Simulation summary

Within DFT-r2SCAN, RbSeO2F in Pc is found to have an E_hull (compound itself excluded from the hull) of 7 meV per atom and a cohesion energy of 3.61 eV per atom.
Within r²SCAN+D4, HTeO2F in P2_12_12_1 is found to have an E_hull (compound itself excluded from the hull) of 8 meV per atom.
HfReTc in Imma was studied in DFT-r2SCAN, where its E_hull (compound itself excluded from the hull) equals 39 meV per atom and its DOS at the Fermi level equals 1.01 per eV per atom.
CaGaSi in P-6m2 was studied in r²SCAN+rVV10, where its E_hull (compound itself excluded from the hull) equals 5 meV per atom.
Within DFT-r2SCAN, NiCd4 in Im-3m is found to have an E_hull (compound itself excluded from the hull) of 17 meV per atom and a DOS at the Fermi level of 0.31 per eV per atom.
Ba4(O2)Br6 in P6_3mc was studied in r²SCAN+rVV10, where its E_hull (compound itself excluded from the hull) equals -10 meV per atom.
Within DFT-r2SCAN, SrCaZr2O6 in P4_2mc is found to have an E_hull (compound itself excluded from the hull) of 5 meV per atom.
LiNiBeSi in F-43m was studied in DFT-r2SCAN, where its E_hull (compound itself excluded from the hull) equals 47 meV per atom and its DOS at the Fermi level equals 0.23 per eV per atom.
Within DFT-r2SCAN, sodium bismuth titanate (NaBiTi2O6) in P4mm is found to have an E_hull (compound itself excluded from the hull) of 14 meV per atom.
YTeCl in Pmmn was studied in r²SCAN+D4, where its E_hull (compound itself excluded from the hull) equals 30 meV per atom.
Within DFT-r2SCAN, CsRuPt3P2 in P4/nmm is found to have an E_hull (compound itself excluded from the hull) of 47 meV per atom and a DOS at the Fermi level of 0.33 per eV per atom.
Within DFT-r2SCAN, CaYAgS3 in R3m is found to have an E_hull (compound itself excluded from the hull) of 30 meV per atom.
Within r²SCAN+rVV10, niobium oxytrifluoride (NbOF3) in Cmcm is found to have an E_hull (compound itself excluded from the hull) of -42 meV per atom.
Within DFT-r2SCAN, AuPbBi in F-43m is found to have an E_hull (compound itself excluded from the hull) of 28 meV per atom and a DOS at the Fermi level of 0.34 per eV per atom.
SrAuAl in P2_13 was studied in DFT-r2SCAN, where its E_hull (compound itself excluded from the hull) equals -17 meV per atom and its DOS at the Fermi level equals 0.25 per eV per atom.
Bi2HgSe2Cl4 in C2/m was studied in DFT-r2SCAN, where its E_hull (compound itself excluded from the hull) equals -2 meV per atom.